DFT results

Q: What does PBEsol give for YMn6Sn2Ge4 (P-6m2, #187) (remark: doubtful: it includes the strain energy of another functional's geometry)?
A: The energy of mixing from YMn6Sn6 and YMn6Ge6 in the P6/mmm structure is 67.63 meV/atom.